When CdZn5S5O (space group #156) is calculated with LDA (remark: doubtful: the cell and its end members may not have kept one structure), the alloy formation enthalpy from the P3m1 parent compounds CdZn5O6 and CdZn5S6 is 72.16 meV/atom.